Simulation summary

TaWIr3Co3 (space group #38); LDA (remark: doubtful: the result may owe much to the strain of another method's geometry); density of states within about 0.4 eV of the Fermi level: 0.777 states/eV per atom
BaMg2Si2 (space group #139); HSE06; theoretical band gap: 0.0 eV
SnSi11 (space group #21), neutral interstitial fluorine atom, supercell size: 24 atoms, chemical potential limit: Sn-rich; AM05; defect formation energy: -1.8 eV
stibnite Sb2S3 (space group Pnma); DD-PBE0; theoretical widest gap near the Fermi level: 1.640 eV; theoretical gap between filled and empty levels: 1.640 eV; vs experiment: band gap 1.7 eV (0 K)
lead aluminate (space group #40); PBEsol; theoretical band gap: 3.9 eV
In4As3Sb (space group P-4m2), Te substituting for As (site 2 of 2), 1 in 12; HSE06; theoretical gap between filled and empty levels: 0.000 eV
Ti5Ir3 (space group #123), molybdenum-for-titanium substitution (site 3 of 3), 1 out of 20; MACE-MPA-0 (machine-learned potential); substitution energy: 1.2 eV
K3LaF6 (space group #12), (010) surface, 6.7 Å thick layer; HSE06; theoretical band gap: 7.2 eV
RuIr2Co (space group #139); PBEsol; elastic Debye temperature: 490.5 K
triclinic CaGe2O5, arsenic-for-germanium substitution (site 3 of 3), 1 out of 8; PBEsol; substitution energy: 2.8 eV
CoWP2 (space group #194), nickel-for-cobalt substitution, 1 out of 8; r2SCAN-L (remark: doubtful: it includes the strain energy of another functional's geometry); substitution energy: 0.1 eV
Ti2MoCu (space group #225), (110) surface, 4.3 Å thick layer; HSEsol; theoretical band gap: 0.0 eV
KTlCdSnTe4 (space group #23), (010) surface, 4.2 Å thick layer; HSE06; mean distance to the nearest neighbour: 2.996 Å; distance between the film's outermost nuclei: 2.852 Å; shortest distance between two atoms: 2.779 Å
ZrCu9Zn2 (space group C2/m), neutral Zn-on-Cu antisite (site 3 of 3), 36-atom cell; HISS; density of states within about 0.4 eV of the Fermi level: 0.356 states/eV per atom
LaBiO2Te (space group #107); r2SCAN; energy of formation: -2.1 eV/atom
VPd2NiGe2 (space group #11), (100) surface, 12.4 Å thick layer; r2SCAN; work function: 4.6 eV
Co3Al4 (space group #166), (0001) surface, 19.2 Å thick layer; r2SCAN; work function: 4.5 eV
BaIr2Sn2 (space group #139), (101) surface, 12.5 Å thick layer; r2SCAN; surface energy: 1.0 J/m2
Nb2V3Ru (space group Cmmm); PBEsol; volume: 14 Å³/atom
Cu2ZnGeTe4 (space group #82), manganese-for-germanium substitution, 1 out of 4; B3LYP (remark: doubtful: the moment doesn't fit the electron count, so bands are partly filled on this k-mesh); theoretical widest gap near the Fermi level: 0.682 eV; theoretical gap between filled and empty levels: 0.000 eV; net spin moment of the cell: 3.75 μB; largest spin moment on one atom: 4.432 μB
palladium silicide (space group #157), rhodium-for-palladium substitution (4-fold site), 1 out of 18; r2SCAN-L (remark: doubtful: it includes the strain energy of another functional's geometry); substitution energy: -0.2 eV
LaFeSi2 (space group #11); SevenNet-0 (machine-learned potential); volume: 18 Å³/atom
InGaAl2P4 (space group #115), neutral aluminum vacancy (site 1 of 3), periodic cell with 32 atoms; HSE06; theoretical widest gap near the Fermi level: 1.692 eV; theoretical gap between filled and empty levels: 0.000 eV
La2YRh4Sb3 (space group P-4m2), neutral Y-on-Rh antisite (site 2 of 3), 30-atom cell, from the pure elements; r2SCAN; defect formation energy: 0.4 eV